First-principles data

| formula | space group | case | functional | remark | result |
|---|---|---|---|---|---|
| InGaZnO₄ | P2/m | Mg_Zn–N_O center, ordered cation arrangement, at the O site with 2 Ga and 2 Zn nearest neighbours, mean distance 1.99 Å, net magnetization 1 μB in charge state +2 and 0 μB in charge state +1, metastable structure in charge state +1 | DFT-r2SCAN | one charge is never the lowest (negative U); the pair isn't bound at some charges; from an extrapolated curve; such barriers missed their lab check, and real ones can be far lower | classical barrier for electron capture at charge state +2 (configuration-coordinate diagram) 0.00 eV; non-radiative electron-capture barrier by Marcus theory, starting from charge state +2 0.01 eV; activation barrier for capture of a hole at charge +1, Marcus model 0.08 eV |
| wurtzite GaN | P63mc | Fe on Ga's site next to a vacancy of N, net spin 4 μB at charge +2 and 5 μB at charge +1 | HISS | such barriers missed their lab check, and real ones can be far lower | classical barrier for electron capture at charge state +2 (configuration-coordinate diagram) 0.76 eV; non-radiative electron-capture barrier by Marcus theory, starting from charge state +2 0.48 eV; activation barrier for capture of a hole at charge +1, Marcus model 0.02 eV |
| HfZrO4 | Pc | Au on Hf's site, net spin 0 μB at charge -1 and 1 μB at charge -2 | DFT-HSE06 | the host also self-traps holes; such barriers missed their lab check, and real ones can be far lower | classical hole capture barrier at charge -2 from the configuration coordinate diagram 0.77 eV; activation barrier for capture of a hole at charge -2, Marcus model 0.54 eV |
| m-HfO₂ | - | Ba_Hf–Hᵢ center, total magnetization (μB): 1 for q = 0, 0 for q = -1, metastable minimum for q = -1 | DFT-HSE06 | one charge is never the lowest (negative U); the host also self-traps holes; from an extrapolated curve; such barriers missed their lab check, and real ones can be far lower | classical hole capture barrier at charge -1 from the configuration coordinate diagram 0.01 eV |
| wurtzite AlN | P63mc | W on Al's site, net spin 1 μB at charge +2 and 2 μB at charge +1 | DD-r²SCAN | from an extrapolated curve; such barriers missed their lab check, and real ones can be far lower | classical hole capture barrier at charge +1 from the configuration coordinate diagram 1.04 eV |
| bixbyite In₂O₃ | - | Br_O, N↑ − N↓ equivalent to 1 μB at q = +2 and 0 μB at q = +1 | DFT-HSE06 | such barriers missed their lab check, and real ones can be far lower | classical barrier for electron capture at charge state +2 (configuration-coordinate diagram) 0.17 eV |
| zinc-blende SiGe | F-43m | Sb_Si–Vac_Si center, ordered compound, not a random alloy, M_tot(q = -1) = 2 μB, M_tot(q = -2) = 1 μB | HISS | the same atoms are lower as another defect; the spin is unsure; it has rearranged away from the named sites; the carrier changes its orbital on the way; one vibration describes it poorly; from an extrapolated curve; such barriers missed their lab check, and real ones can be far lower | classical barrier for electron capture at charge state -1 (configuration-coordinate diagram) 0.02 eV; classical hole capture barrier at charge -2 from the configuration coordinate diagram 0.06 eV |
| alpha-quartz SiO₂ | - | Bᵢ, total magnetization (μB): 0 for q = +1, 1 for q = 0, metastable minimum for q = 0 | HISS | one charge is never the lowest (negative U); from an extrapolated curve; such barriers missed their lab check, and real ones can be far lower | classical barrier for electron capture at charge state +1 (configuration-coordinate diagram) 0.02 eV; non-radiative electron-capture barrier by Marcus theory, starting from charge state +1 0.02 eV |
| hexagonal La₂O₃ | P-3m1 | Ni_La, total magnetization (μB): 2 for q = -1, 1 for q = -2, metastable minimum for q = -2 | DFT-r2SCAN | it has rearranged away from the named sites; one vibration describes it poorly; the carrier changes its orbital on the way; from an extrapolated curve; such barriers missed their lab check, and real ones can be far lower | classical barrier for electron capture at charge state -1 (configuration-coordinate diagram) 0.00 eV |
| anatase TiO2 | I41/amd | Mn on Ti's site, net spin 2 μB at charge +1 and 3 μB at charge 0 | DFT-r2SCAN | the same atoms are lower as another defect; the spin is unsure; may be a broken-symmetry spin state; the host also self-traps holes; from an extrapolated curve; such barriers missed their lab check, and real ones can be far lower | classical hole capture barrier at charge 0 from the configuration coordinate diagram 0.17 eV; activation barrier for capture of a hole at charge 0, Marcus model 0.18 eV |
| 4H-SiC | P6₃mc | B_C–Vac_C center, both defects at cubic (k) sites of the C sublattice, net magnetic moment 0 μB when the charge is +1 and 1 μB when it is 0 | DD-r²SCAN | from an extrapolated curve; such barriers missed their lab check, and real ones can be far lower | classical barrier for electron capture at charge state +1 (configuration-coordinate diagram) 0.50 eV |
| Si-I | - | Ge_Si–Zn_Si center, N↑ − N↓ equivalent to 1 μB at q = -1 and 0 μB at q = -2 | DFT-r2SCAN | such barriers missed their lab check, and real ones can be far lower | classical barrier for electron capture at charge state -1 (configuration-coordinate diagram) 0.09 eV; non-radiative electron-capture barrier by Marcus theory, starting from charge state -1 0.21 eV; activation barrier for capture of a hole at charge -2, Marcus model 0.70 eV |
| cubic Y2O3 | Ia-3 | interstitial H, net spin 0 μB at charge +1 and 1 μB at charge 0 | DFT-r2SCAN | one charge is never the lowest (negative U); the host also self-traps holes; such barriers missed their lab check, and real ones can be far lower | classical hole capture barrier at charge 0 from the configuration coordinate diagram 1.98 eV |
| theta-Al₂O₃ | - | Vac_Al, Al sublattice position coordinated by 4 O atoms, mean separation 1.77 Å, total spin magnetization 3 μB (charge state +2), 2 μB (charge state +1) | HISS | the same atoms are lower as another defect; the spin is unsure; such barriers missed their lab check, and real ones can be far lower | classical hole capture barrier at charge +1 from the configuration coordinate diagram 0.17 eV |
| β-Ga2O3 | C2/m | Br on O's site, on the O site with 3 Ga neighbours at a mean 1.91 Å, net spin 0 μB at charge +3 and 1 μB at charge +2 | HISS | one charge is never the lowest (negative U); one vibration describes it poorly; the host also self-traps holes; such barriers missed their lab check, and real ones can be far lower | classical hole capture barrier at charge +2 from the configuration coordinate diagram 0.45 eV |
| CuAu-I ordered InGaAs₂ | - | Cu_Ga, N↑ − N↓ equivalent to 1 μB at q = -1 and 0 μB at q = -2 | DD-r²SCAN | such barriers missed their lab check, and real ones can be far lower | classical barrier for electron capture at charge state -1 (configuration-coordinate diagram) 0.00 eV; non-radiative electron-capture barrier by Marcus theory, starting from charge state -1 0.00 eV; activation barrier for capture of a hole at charge -2, Marcus model 0.56 eV |
| zinc-blende GaP | - | Ta_Ga, N↑ − N↓ equivalent to 0 μB at q = +2 and 1 μB at q = +1 | DFT-r2SCAN | such barriers missed their lab check, and real ones can be far lower | classical hole capture barrier at charge +1 from the configuration coordinate diagram 0.00 eV; activation barrier for capture of a hole at charge +1, Marcus model 0.00 eV |
| m-ZrO₂ | - | Ba_Zr, N↑ − N↓ equivalent to 0 μB at q = 0 and 1 μB at q = -1 | DFT-HSE06 | one charge is never the lowest (negative U); the host also self-traps holes; from an extrapolated curve; such barriers missed their lab check, and real ones can be far lower | classical hole capture barrier at charge -1 from the configuration coordinate diagram 0.11 eV; activation barrier for capture of a hole at charge -1, Marcus model 0.17 eV |
| cubic diamond (C) | - | Pt_C, N↑ − N↓ equivalent to 3 μB at q = -1 and 2 μB at q = -2 | DD-r²SCAN | such barriers missed their lab check, and real ones can be far lower | classical barrier for electron capture at charge state -1 (configuration-coordinate diagram) 0.01 eV; non-radiative electron-capture barrier by Marcus theory, starting from charge state -1 0.01 eV |
| 2H-MoS2 | P63/mmc | C on S's site, net spin 0 μB at charge 0 and 1 μB at charge -1 | HISS | such barriers missed their lab check, and real ones can be far lower | classical hole capture barrier at charge -1 from the configuration coordinate diagram 0.87 eV |
| sinoite (Si₂N₂O) | - | Co_Si, N↑ − N↓ equivalent to 6 μB at q = +1 and 5 μB at q = 0 | DFT-HSE06 | such barriers missed their lab check, and real ones can be far lower | classical hole capture barrier at charge 0 from the configuration coordinate diagram 0.11 eV |
| tetragonal rutile SnO₂ | - | Mo_Sn, N↑ − N↓ equivalent to 0 μB at q = +2 and 1 μB at q = +1 | DFT-HSE06 | such barriers missed their lab check, and real ones can be far lower | classical barrier for electron capture at charge state +2 (configuration-coordinate diagram) 0.16 eV; non-radiative electron-capture barrier by Marcus theory, starting from charge state +2 0.17 eV; classical hole capture barrier at charge +1 from the configuration coordinate diagram 0.04 eV; activation barrier for capture of a hole at charge +1, Marcus model 0.03 eV |
| zinc-blende CdTe | F-43m | Tc on Cd's site, net spin 4 μB at charge +1 and 5 μB at charge 0 | DD-r²SCAN | the spin is unsure; such barriers missed their lab check, and real ones can be far lower | classical barrier for electron capture at charge state +1 (configuration-coordinate diagram) 0.96 eV |
| rhombohedral LaAlO₃ | - | N_O, total magnetization (μB): 1 for q = +2, 2 for q = +1, metastable minimum for q = +1 | DD-r²SCAN | one charge is never the lowest (negative U); from an extrapolated curve; such barriers missed their lab check, and real ones can be far lower | classical barrier for electron capture at charge state +2 (configuration-coordinate diagram) 0.01 eV; non-radiative electron-capture barrier by Marcus theory, starting from charge state +2 0.02 eV; activation barrier for capture of a hole at charge +1, Marcus model 2.37 eV |